First-principles data

HISS gives C on Si's site near the interface of SiO2 on the polar faces of 4H-SiC (1.3 Å into the amorphous SiO2 from interface 1, the Si face, (0001), of 4H-SiC against SiO2, at a site bonded to 4 O) (remark: one site in one model; shallow levels aren't counted) a charge state of lowest formation energy for E_F from E_v to E_c of 4H-SiC of 0.00 e.